First-principles data

DFT (r2SCAN) run on HfNb3Co8 (R3m) finished: Co–Co nearest-neighbor distance = 2.40 Å, minimum Nb–Co interatomic distance = 2.75 Å, minimum Hf–Co interatomic distance = 2.80 Å
DFT (r2SCAN) run on B2 LuHg finished: minimum Lu–Hg interatomic distance = 3.13 Å